Simulation summary

Hf<sub>0.5</sub>Zr<sub>0.5</sub>O<sub>2</sub>:Sc (6.25 cat%) in the monoclinic P21/c phase with compensating V_O on 1.56% of sites (clamped to the polar phase's (001) plane at -1% biaxial strain, in its own lowest orientation, one quasi-random Hf15Zr15Sc2O63 cell) was studied in DFT (LDA) (remark: not checked against measurements), where its shortest pseudocubic lattice parameter equals 4.946 angstrom, its intermediate pseudo-cubic cell parameter equals 5.135 angstrom and its maximum pseudocubic lattice parameter equals 5.268 angstrom.

HfO<sub>2</sub>:Si (non-polar orthorhombic, Pbcn) with Si at 3.12% of cation sites and 3.12% uncompensated vacancies on the O sites (stress-free, one quasi-random Hf31SiO62 cell) was studied in DFT-PBEsol (remark: not checked against measurements), where its shortest pseudocubic lattice parameter equals 4.905 angstrom, its intermediate pseudo-cubic cell parameter equals 5.167 angstrom and its maximum pseudocubic lattice parameter equals 5.692 angstrom.

polar orthorhombic ZrO<sub>2</sub> (space group 29) with cation-site Ba at 3.12% and compensating O vacancies on 1.56% of the O sublattice (clamped to the polar phase's (001) plane at -3% biaxial strain, in its own lowest orientation, one quasi-random Zr31BaO63 cell) was studied in DFT-PBEsol (remark: not checked against measurements), where its shortest pseudocubic lattice parameter equals 4.901 angstrom, its intermediate pseudo-cubic cell parameter equals 5.118 angstrom and its maximum pseudocubic lattice parameter equals 5.333 angstrom.

Within DFT-PBEsol, Ti-doped orthorhombic Pbcn Hf<sub>0.5</sub>Zr<sub>0.5</sub>O<sub>2</sub> with 25% of cation sites doped (stress-free, one quasi-random Hf12Zr12Ti8O64 cell) (remark: not checked against measurements) is found to have a shortest pseudocubic lattice parameter of 4.854 angstrom, an intermediate pseudo-cubic cell parameter of 5.111 angstrom and a maximum pseudocubic lattice parameter of 5.642 angstrom.

Hf<sub>0.75</sub>Zr<sub>0.25</sub>O<sub>2</sub>:Al (12.5 cat%) in the monoclinic P21/c phase with compensating V_O on 3.12% of sites (stress-free, one quasi-random Hf21Zr7Al4O62 cell) was studied in DFT (LDA) (remark: not checked against measurements), where its shortest pseudocubic lattice parameter equals 5.046 angstrom, its intermediate pseudo-cubic cell parameter equals 5.065 angstrom and its maximum pseudocubic lattice parameter equals 5.241 angstrom.

tetragonal (P42/nmc) ZrO2 with Sr on 3.12% of the cation sites and compensating vacancies on 1.56% of the O sites (clamped to the polar phase's (111) plane at +1% biaxial strain, in its own lowest orientation, one quasi-random Zr31SrO63 cell) was studied in DFT (LDA) (remark: not checked against measurements), where its shortest pseudocubic lattice parameter equals 5.069 angstrom, its intermediate pseudo-cubic cell parameter equals 5.073 angstrom and its maximum pseudocubic lattice parameter equals 5.150 angstrom.

tetragonal P42/nmc ZrO<sub>2</sub> (clamped to the polar phase's (011) plane at 0% biaxial strain, in its own lowest orientation) was studied in DFT-PBEsol (remark: not checked against measurements), where its shortest pseudocubic lattice parameter equals 5.061 angstrom, its intermediate pseudo-cubic cell parameter equals 5.061 angstrom and its maximum pseudocubic lattice parameter equals 5.257 angstrom.

antipolar orthorhombic (Pbca) Hf<sub>0.5</sub>Zr<sub>0.5</sub>O<sub>2</sub> co-doped with 12.5 cat.% In and 12.5 cat.% Ta (stress-free, one quasi-random Hf12Zr12In4Ta4O64 cell) was studied in DFT-PBEsol (remark: not checked against measurements), where its shortest pseudocubic lattice parameter equals 4.999 angstrom, its intermediate pseudo-cubic cell parameter equals 5.058 angstrom and its maximum pseudocubic lattice parameter equals 5.224 angstrom.

Ce-substituted Hf<sub>0.25</sub>Zr<sub>0.75</sub>O<sub>2</sub> (monoclinic, P21/c) with a Ce cation fraction of 6.25% (stress-free, one quasi-random Zr23Hf7Ce2O64 cell) was studied in DFT-PBEsol, where its shortest pseudocubic lattice parameter equals 5.150 angstrom, its intermediate pseudo-cubic cell parameter equals 5.221 angstrom and its maximum pseudocubic lattice parameter equals 5.315 angstrom.

monoclinic (P21/c) Hf0.5Zr0.5O2 with Se on 3.12% of the anion sites (stress-free, one quasi-random Hf16Zr16O62Se2 cell) was studied in r2SCAN+rVV10 (remark: not checked against measurements), where its shortest pseudocubic lattice parameter equals 5.143 angstrom, its intermediate pseudo-cubic cell parameter equals 5.242 angstrom and its maximum pseudocubic lattice parameter equals 5.267 angstrom.

antipolar orthorhombic (Pbca) Hf0.5Zr0.5O2 with Y on 12.5% of the cation sites, Ge on 6.25% of the cation sites and compensating vacancies on 3.12% of the O sites (stress-free, one quasi-random Hf13Zr13Y4Ge2O62 cell) was studied in r2SCAN+rVV10 (remark: not checked against measurements), where its shortest pseudocubic lattice parameter equals 5.042 angstrom, its intermediate pseudo-cubic cell parameter equals 5.107 angstrom and its maximum pseudocubic lattice parameter equals 5.239 angstrom.

scandium-doped tetragonal HfO<sub>2</sub> (space group P42/nmc) with Sc on 6.25% of its cation sites and compensating vacancies on 1.56% of its O sites (stress-free, one quasi-random Hf30Sc2O63 cell) was studied in DFT-HSE06 (remark: not checked against measurements), where its shortest pseudocubic lattice parameter equals 5.059 angstrom, its intermediate pseudo-cubic cell parameter equals 5.059 angstrom and its maximum pseudocubic lattice parameter equals 5.163 angstrom.

monoclinic (P21/c) ZrO<sub>2</sub> where La and Y occupy 3.12% and 3.12% of the cation sites and compensating vacancies occupy 1.56% of the O sites (stress-free, one quasi-random Zr30LaYO63 cell) was studied in DFT-HSE06 (remark: not checked against measurements), where its shortest pseudocubic lattice parameter equals 5.172 angstrom, its intermediate pseudo-cubic cell parameter equals 5.222 angstrom and its maximum pseudocubic lattice parameter equals 5.343 angstrom.

Within DFT (LDA), aluminum-doped tetragonal Hf<sub>0.5</sub>Zr<sub>0.5</sub>O<sub>2</sub> (space group P42/nmc) with Al on 6.25% of its cation sites and compensating vacancies on 1.56% of its O sites (clamped to the polar phase's (111) plane at -2% biaxial strain, in its own lowest orientation, one quasi-random Hf15Zr15Al2O63 cell) (remark: not checked against measurements; the tetragonal cell is distorted, and is tetragonal only on average) is found to have a shortest pseudocubic lattice parameter of 5.019 angstrom, an intermediate pseudo-cubic cell parameter of 5.035 angstrom and a maximum pseudocubic lattice parameter of 5.121 angstrom.

Within DFT-HSE06, ZrO<sub>2</sub>:Ba (9.38 cat%) in the monoclinic P21/c phase with compensating V_O on 4.69% of sites (stress-free, one quasi-random Zr29Ba3O61 cell) (remark: not checked against measurements) is found to have a shortest pseudocubic lattice parameter of 5.181 angstrom, an intermediate pseudo-cubic cell parameter of 5.278 angstrom and a maximum pseudocubic lattice parameter of 5.365 angstrom.

Within DFT-HSE06, Sn-doped m-Hf<sub>0.5</sub>Zr<sub>0.5</sub>O<sub>2</sub> (space group P21/c), 6.25 cat.% Sn, with uncompensated O vacancies at 1.56% of O sites (stress-free, one quasi-random Hf15Zr15Sn2O63 cell) (remark: not checked against measurements) is found to have a shortest pseudocubic lattice parameter of 5.128 angstrom, an intermediate pseudo-cubic cell parameter of 5.185 angstrom and a maximum pseudocubic lattice parameter of 5.322 angstrom.

antipolar orthorhombic (Pbca) ZrO2 with Ce on 6.25% of the cation sites (clamped to the polar phase's (111) plane at -1% biaxial strain, in its own lowest orientation, one quasi-random Zr30Ce2O64 cell) was studied in DFT-r2SCAN (remark: not checked against measurements), where its shortest pseudocubic lattice parameter equals 5.066 angstrom, its intermediate pseudo-cubic cell parameter equals 5.105 angstrom and its maximum pseudocubic lattice parameter equals 5.270 angstrom.

antipolar orthorhombic (Pbca) ZrO2 with La on 6.25% of the cation sites and compensating vacancies on 1.56% of the O sites, with the dopants filling adjacent cation planes in turn, normal to the polar phase's b axis (stress-free, Zr30La2O63 cell) was studied in DFT (LDA) (remark: not checked against measurements), where its shortest pseudocubic lattice parameter equals 5.018 angstrom, its intermediate pseudo-cubic cell parameter equals 5.071 angstrom and its maximum pseudocubic lattice parameter equals 5.233 angstrom.

tetragonal (P42/nmc) Hf0.5Zr0.5O2 with Gd on 6.25% of the cation sites and compensating vacancies on 1.56% of the O sites (clamped to the polar phase's (111) plane at -1% biaxial strain, in its own lowest orientation, one quasi-random Hf15Zr15Gd2O63 cell) was studied in DFT-PBEsol (remark: not checked against measurements), where its shortest pseudocubic lattice parameter equals 5.085 angstrom, its intermediate pseudo-cubic cell parameter equals 5.106 angstrom and its maximum pseudocubic lattice parameter equals 5.148 angstrom.

Within DFT (LDA), gadolinium-doped tetragonal HfO<sub>2</sub> (space group P42/nmc) with Gd on 6.25% of its cation sites and compensating vacancies on 1.56% of its O sites (clamped to the polar phase's (111) plane at +2% biaxial strain, in its own lowest orientation, one quasi-random Hf30Gd2O63 cell) (remark: not checked against measurements; the tetragonal cell is distorted, and is tetragonal only on average) is found to have a shortest pseudocubic lattice parameter of 5.052 angstrom, an intermediate pseudo-cubic cell parameter of 5.067 angstrom and a maximum pseudocubic lattice parameter of 5.147 angstrom.

Within r2SCAN+rVV10, Ce-substituted ZrO<sub>2</sub> (monoclinic, P21/c) with a Ce cation fraction of 12.5% (stress-free, one quasi-random Zr28Ce4O64 cell) is found to have a shortest pseudocubic lattice parameter of 5.206 angstrom, an intermediate pseudo-cubic cell parameter of 5.225 angstrom and a maximum pseudocubic lattice parameter of 5.391 angstrom.

Within r2SCAN+rVV10, t-phase Hf<sub>0.5</sub>Zr<sub>0.5</sub>O<sub>2</sub> (space group P42/nmc) with 3.12 cation% Sc and 3.12 cation% P (stress-free, one quasi-random Hf15Zr15ScPO64 cell) (remark: not checked against measurements) is found to have a shortest pseudocubic lattice parameter of 5.061 angstrom, an intermediate pseudo-cubic cell parameter of 5.062 angstrom and a maximum pseudocubic lattice parameter of 5.178 angstrom.

Within DFT-PBEsol, the antipolar Pbca phase of Hf<sub>0.5</sub>Zr<sub>0.5</sub>O<sub>2</sub> with Cd substituted on 9.38% of the cation sites and 4.69% of the O sites vacant for charge compensation (stress-free, one quasi-random Zr15Hf14Cd3O61 cell) (remark: not checked against measurements) is found to have a shortest pseudocubic lattice parameter of 5.038 angstrom, an intermediate pseudo-cubic cell parameter of 5.108 angstrom and a maximum pseudocubic lattice parameter of 5.193 angstrom.

Within DFT-r2SCAN, sub-stoichiometric tetragonal Hf<sub>0.5</sub>Zr<sub>0.5</sub>O<sub>2</sub> (P42/nmc) with 1.56% uncompensated vacancies on O sites (stress-free, one quasi-random Hf16Zr16O63 cell) (remark: not checked against measurements) is found to have a shortest pseudocubic lattice parameter of 5.073 angstrom, an intermediate pseudo-cubic cell parameter of 5.073 angstrom and a maximum pseudocubic lattice parameter of 5.208 angstrom.

monoclinic (P21/c) Hf<sub>0.5</sub>Zr<sub>0.5</sub>O<sub>2</sub> where La and Y occupy 6.25% and 6.25% of the cation sites and compensating vacancies occupy 3.12% of the O sites (stress-free, one quasi-random Hf14Zr14La2Y2O62 cell) was studied in r2SCAN+rVV10 (remark: not checked against measurements), where its shortest pseudocubic lattice parameter equals 5.150 angstrom, its intermediate pseudo-cubic cell parameter equals 5.244 angstrom and its maximum pseudocubic lattice parameter equals 5.304 angstrom.

Ge-doped t-ZrO<sub>2</sub> (P42/nmc, 6.25% Ge on cation sites) (stress-free, one quasi-random Zr30Ge2O64 cell) was studied in r2SCAN+rVV10 (remark: not checked against measurements), where its shortest pseudocubic lattice parameter equals 5.068 angstrom, its intermediate pseudo-cubic cell parameter equals 5.076 angstrom and its maximum pseudocubic lattice parameter equals 5.201 angstrom.

Within DFT-PBEsol, the non-polar Pbcn phase of HfO<sub>2</sub> (clamped to the polar phase's (011) plane at +2% biaxial strain, in its own lowest orientation) (remark: not checked against measurements) is found to have a shortest pseudocubic lattice parameter of 4.829 angstrom, an intermediate pseudo-cubic cell parameter of 5.333 angstrom and a maximum pseudocubic lattice parameter of 5.616 angstrom.

antipolar orthorhombic (Pbca) HfO2 with Ba on 3.12% of the cation sites and compensating vacancies on 1.56% of the O sites (clamped to the polar phase's (111) plane at +2% biaxial strain, in its own lowest orientation, one quasi-random Hf31BaO63 cell) was studied in DFT-r2SCAN (remark: not checked against measurements), where its shortest pseudocubic lattice parameter equals 5.074 angstrom, its intermediate pseudo-cubic cell parameter equals 5.131 angstrom and its maximum pseudocubic lattice parameter equals 5.303 angstrom.

the antipolar Pbca phase of ZrO<sub>2</sub> with Gd substituted on 6.25% of the cation sites and 1.56% of the O sites vacant for charge compensation (clamped to the polar phase's (111) plane at -2% biaxial strain, in its own lowest orientation, one quasi-random Zr30Gd2O63 cell) was studied in DFT (LDA) (remark: not checked against measurements), where its shortest pseudocubic lattice parameter equals 4.976 angstrom, its intermediate pseudo-cubic cell parameter equals 5.030 angstrom and its maximum pseudocubic lattice parameter equals 5.182 angstrom.

the antipolar Pbca phase of HfO<sub>2</sub> with Lu substituted on 6.25% of the cation sites and 1.56% of the O sites vacant for charge compensation (stress-free, one quasi-random Hf30Lu2O63 cell) was studied in DFT (LDA) (remark: not checked against measurements), where its shortest pseudocubic lattice parameter equals 4.960 angstrom, its intermediate pseudo-cubic cell parameter equals 5.025 angstrom and its maximum pseudocubic lattice parameter equals 5.184 angstrom.

zinc-doped tetragonal ZrO<sub>2</sub> (space group P42/nmc) with Zn on 3.12% of its cation sites and compensating vacancies on 1.56% of its O sites (clamped to the polar phase's (111) plane at 0% biaxial strain, in its own lowest orientation, one quasi-random Zr31ZnO63 cell) was studied in DFT (LDA) (remark: not checked against measurements), where its shortest pseudocubic lattice parameter equals 5.037 angstrom, its intermediate pseudo-cubic cell parameter equals 5.037 angstrom and its maximum pseudocubic lattice parameter equals 5.123 angstrom.

monoclinic (P21/c) HfO2 with Ca on 3.12% of the cation sites and compensating vacancies on 1.56% of the O sites (stress-free, one quasi-random Hf31CaO63 cell) was studied in DFT (LDA) (remark: not checked against measurements), where its shortest pseudocubic lattice parameter equals 5.060 angstrom, its intermediate pseudo-cubic cell parameter equals 5.145 angstrom and its maximum pseudocubic lattice parameter equals 5.227 angstrom.